First-principles data

Q: What does r²SCAN on r²SCAN+rVV10 geometries give for reacted 1,3-dimethylimidazol-2-ylidene (turned into C5H8N2O (with O from the slab, with no bond to the surface)) on clean (111)-oriented Cu₂O surface (θ = 0.81 nm⁻²) (remark: another termination may be more stable; the surface is metastable, as it has a lower form; includes a rearrangement of the slab; other products may be lower)?
A: The vacuum-level shift upon adsorption (vs. the adsorbate-free surface) is -1.37 eV.

Q: What does r²SCAN on r²SCAN+rVV10 geometries give for the adsorbed product of the step O-H* + SiH3(NiPr2) → O-SiH3* + HNiPr2 on hydroxylated m-ZrO₂(1̄11) surface with terminal OH, bridging OH and H₂O coverages of 2.3, 2.3 and 2.3 nm⁻² (θ = 0.75 nm⁻²) (remark: the product may have lower forms)?
A: The vacuum-level shift upon adsorption (vs. the adsorbate-free surface) is 0.02 eV.

Q: What does r²SCAN on r²SCAN+rVV10 geometries give for reacted AlMe2(OiPr) (split into C4H10AlO (on Ga and O) and CH3 (on Ga)) on bare β-Ga₂O₃ (010) surface (θ = 0.73 nm⁻²) (remark: the surface is metastable, as it has a lower form; other products may be lower)?
A: The vacuum-level shift upon adsorption (vs. the adsorbate-free surface) is -0.39 eV.

Q: What does r²SCAN on r²SCAN+rVV10 geometries give for intact adsorbed CF3COOH on fluorinated (1̄11) surface of monoclinic HfO₂ with 18.3 F atoms per nm² (θ = 0.76 nm⁻²) (remark: the surface is metastable, as it has a lower form; a bond of the surface opens)?
A: The vacuum-level shift upon adsorption (vs. the adsorbate-free surface) is -0.25 eV.

Task: estimate the r²SCAN on r²SCAN+rVV10 geometries result for the adsorbed product of the step O-Ge(OEt)3* + Sb(SiMe3)3 → O-Ge(OEt)2(Sb(SiMe3)2)* + SiMe3(OEt) (earlier: Ge(OEt)4 binds at O-H and loses OEt as EtOH) on OH-terminated α-cristobalite SiO₂(101) bearing 4.9 single Si–OH groups per square nanometer (θ = 0.61 nm⁻²) (remark: the product may have lower forms).
Answer: vacuum-level shift upon adsorption (vs. the adsorbate-free surface) -0.94 eV

Task: estimate the r²SCAN on r²SCAN+rVV10 geometries result for intact adsorbed (2,4-dimethylpentadienyl)(ethylcyclopentadienyl)ruthenium on Si₃N₄(0001) (β phase, NH₂: 6.0 nm⁻², NH: 6.0 nm⁻²) (θ = 0.67 nm⁻²).
Answer: vacuum-level shift upon adsorption (vs. the adsorbate-free surface) -0.23 eV

Q: What does r²SCAN on r²SCAN+rVV10 geometries give for reacted SiH2I2 (split into H2ISi (on Al and N) and I (on Al)) on bare AlN(10-10) (coverage 1.08 per nm²) (remark: other products may be lower)?
A: The vacuum-level shift upon adsorption (vs. the adsorbate-free surface) is 0.21 eV.

Task: estimate the r²SCAN on r²SCAN+rVV10 geometries result for the adsorbed product of the step O-AlEt2* + H2O → O-AlEt(OH)* + C2H6 (earlier: AlEt3 monomer binds at O-H and loses Et as C2H6) on hydroxylated h-La₂O₃(0001) with 10.0 OH nm⁻² (θ = 0.83 nm⁻²) (remark: one of several forms of this termination; the surface is metastable, as it has a lower form; the product may have lower forms).
Answer: vacuum-level shift upon adsorption (vs. the adsorbate-free surface) 0.31 eV